| Formula | Case | Functional | Remark | Result |
|---|---|---|---|---|
| Mo(OH)(a) → Mo(a) + OH(a) on the Mo3Si(110) surface terminated by Si | - | RPBE//rev-vdW-DF2 | this method puts whole depositions too far uphill | energy change of the surface reaction, each species adsorbed on its own 0.59 eV |
| SiH2Cl(ads) → SiHCl(ads) + H(ads) on the Rh(211) surface | - | rev-vdW-DF2 | not checked against measurements; a bond is so stretched that an adsorbate may be little more than its pieces | energy change of the surface reaction, each species adsorbed on its own -0.46 eV |
| clean (100)-oriented TiN surface | reaction C2H3O2* → C2H3O* + O* at a full inhibitor layer of acetic acid (bound by AcOH → C2H3O2* + ½ H2; 5.6 per nm²), 1.78 nm² cell | RPBE//r2SCAN+rVV10 | r2SCAN+rVV10 missed its lab check on layers' densities and losses; the products may lie far above their lowest places | reaction energy excluding product desorption 2.27 eV |
| methylated a-SiO2 representing SiOCH, with surface densities of 2.8 nm⁻² for Si-CH3 and 1.4 nm⁻² for OH | reaction O-H* + PH2(tBu) → O-PH(tBu)* + H2 (PH2(tBu) = (tert-butyl)phosphine), 1.45 nm² cell | rev-vdW-DF2//r2SCAN+rVV10 | not checked against measurements; one patch of a glass that a learned potential made; the slab may have a lower form | ΔE, separated reactants → adsorbed products -0.30 eV; ΔE, separated reactants → separated products -0.24 eV; energy of desorption of the volatile product 0.05 eV |
| O2* → 2 O* on CH2CHCH2-precovered Ir(111) (2.9 CH2CHCH2/nm²) | 1.03 nm² cell | r2SCAN+rVV10//rev-vdW-DF2 | not checked against measurements | energy change of the surface reaction, each species adsorbed on its own -2.53 eV |
| the reaction RuO(PhEt)* → Ru(PhEt)* + O* on Ru(0001) | PhEt: ethylbenzene | rev-vdW-DF2 | this method puts whole depositions too far uphill | energy change of the surface reaction, each species adsorbed on its own -0.56 eV |
| CH3CCCCH3* dissociation into CH3CC* and CH3C* on the Al/Ni-terminated NiAl(110) surface | - | RPBE//rev-vdW-DF2 | not checked against measurements | energy change of the surface reaction, each species adsorbed on its own 0.33 eV |
| bare Mo(110) | reaction Ru(EtCp)2 → C14H17Ru* + H* (by C-H scission; Ru(EtCp)2 = bis(ethylcyclopentadienyl)ruthenium), 1.12 nm² cell | RPBE//r2SCAN+rVV10 | not checked against measurements | ΔE_rxn (separated reactants → adsorbed products, surface annealed) -1.05 eV |
| otherwise clean Si0.5Ge0.5(001)-(2×1) coherently strained to Si (−2.0% strain) | reaction BCl2* → BCl* + Cl* (decomposition of an adsorbed fragment; the group's Cl moves to a surface Si atom that is two bonds from its site, and its B atom bonds to a surface Ge atom that is two bonds from its site) at the two atoms of one dimer (Si-BCl2 and Si-Cl), 2.36 nm² cell | rev-vdW-DF2//r2SCAN+rVV10 | not checked against measurements; one random arrangement of the alloy | ΔE_rxn, product at the best site found -0.01 eV |
| hydroxylated m-ZrO2(-111) surface (4.5 bridging OH/nm²) | reaction C4H9O2* + H2O → C4H10O2 + OH* at a full inhibitor layer of butanal (bound by butanal + H* → C4H9O*; 3.0 per nm²), 1.33 nm² cell | optB88-vdW//r2SCAN+rVV10 | r2SCAN+rVV10 missed its lab check on layers' densities and losses | ΔE, separated reactants → adsorbed products -0.15 eV; ΔE, separated reactants → separated products 1.47 eV; ΔE_r for non-interacting reactants going to non-interacting products, with the surface annealed 1.27 eV; energy of desorption of the volatile product 1.62 eV |
| hydrogen-terminated silicon (110) with one Si-H bond per top-layer atom | etch step (*Si)(*SiH)2Si(OH) + H2O2(g) → (*SiH)2Si(OH)2 + *Si(OH) (H2O2 breaking the Si-Si back bond), 1.25 nm² cell | RPBE//r2SCAN+rVV10 | not checked against measurements | ΔE_rxn from isolated reactants to product -3.87 eV |
| CH2CCHCCH* dissociation to CH2CCH* + CHC* on RuAl(100)-Al | - | optB88-vdW//rev-vdW-DF2 | not checked against measurements | energy change of the surface reaction, each species adsorbed on its own 0.42 eV |
| clean (111) facet of Pt | reaction MoOCl4 → MoOCl3* + Cl*, 1.07 nm² cell | RPBE//r2SCAN+rVV10 | not checked against measurements; its electronic state is in doubt | ΔE, separated reactants → adsorbed products -0.03 eV |
| bond-breaking step that turns adsorbed CH3CCHCCH2 into adsorbed CH3CCHCCH plus hydrogen adatom on Ni/Si-terminated NiSi(111) | - | rev-vdW-DF2 | not checked against measurements | energy change of the surface reaction, each species adsorbed on its own -0.22 eV |
| H abstraction from adsorbed SiHOC(CH3)(CHC(CH3)(O)), giving SiOC(CH3)(CHC(CH3)(O))* + H*, on Co(0001) | - | rev-vdW-DF2 | not checked against measurements | energy change of the surface reaction, each species adsorbed on its own 0.01 eV |
| amorphous HfO2 surface bearing 6.7 OH groups per nm² | reaction O-H* + MoCl5 → O-MoCl4* + HCl at a full inhibitor layer of butylphosphonic acid (bound by BuPO3H2 + OH* → PC4H10O3* + H2O; 3.3 per nm²), 1.19 nm² cell | r2SCAN+rVV10 | not checked against measurements; one patch of a glass that a learned potential made; the separated products may be too high | ΔE, separated reactants → separated products -0.80 eV |
| formation of NH* and N* from NHN* on the Mo/N-terminated β-Mo2N(001) slab | - | RPBE//rev-vdW-DF2 | not checked against measurements | energy change of the surface reaction, each species adsorbed on its own -1.26 eV |
| the reaction AlH(CH3)2Cl* → AlH(CH3)2* + Cl* on Al-terminated γ-TiAl(110) | - | r2SCAN+rVV10//rev-vdW-DF2 | this method puts whole depositions too far uphill; a bond is so stretched that an adsorbate may be little more than its pieces; the slab's lower magnetic state isn't used | energy change of the surface reaction, each species adsorbed on its own 0.24 eV |
| splitting of surface-bound HCl into adsorbed chlorine and hydrogen atoms on Si-terminated NbSi2(10-12) | - | optB88-vdW//rev-vdW-DF2 | not checked against measurements | energy change of the surface reaction, each species adsorbed on its own -1.62 eV |
| acac* + HCOOH* → Hacac* + HCOO* on Ni(111) | Hacac: acetylacetone (enol), acac: acetylacetonate | RPBE//rev-vdW-DF2 | not checked against measurements | energy change of the surface reaction, each species adsorbed on its own -0.23 eV |
| porous organosilicate glass (SiCOH) with two methyl groups to three Si (modelled as Si27C18O45H54) | reaction Si-CH3 + H2O → Si-OH + CH4 of one molecule with one Si-CH3 bond, mean over 3 typical bonds | r2SCAN+rVV10 | this method missed its lab check on reaction energies; the glass is a bond-switching model | energy of reaction (referenced to the free gas and pristine glass, with the byproduct desorbed to the gas phase, negative when favorable) -1.16 eV |
| bond-breaking step that turns adsorbed CH2OH into adsorbed HCHO plus hydrogen adatom on Co/Si-terminated CoSi2(110) | - | r2SCAN+rVV10//rev-vdW-DF2 | not checked against measurements | energy change of the surface reaction, each species adsorbed on its own -0.79 eV |
| the reaction NHNH* → 2 NH* on Hf/N-terminated HfN(100) | - | r2SCAN+rVV10//rev-vdW-DF2 | not checked against measurements; the program warned about an electronic state | energy change of the surface reaction, each species adsorbed on its own -0.78 eV |
| amorphous Ta2O5 surface bearing 4.7 OH groups per nm² | reaction O-H* + Ru(EtCp)2 → O-Ru(EtCp)* + EtCpH (Ru(EtCp)2 = bis(ethylcyclopentadienyl)ruthenium) at a full inhibitor layer of trimethoxy(propyl)silane (bound by Si(nPr)(OMe)3 + H* → SiC5H13O2* + CH4O; 1.6 per nm²), less one molecule per cell,, 1.27 nm² cell | HSE06-D3(BJ)//r2SCAN+rVV10 | not checked against measurements; one patch of a glass that a learned potential made; the slab has a lower form | ΔE, separated reactants → adsorbed products -0.33 eV; ΔE, separated reactants → separated products 1.54 eV |